crystal	symmetry	functional	volume [Å³ per atom]
AcTe3S	P4/nmm, No. 129	DFT-LDA	30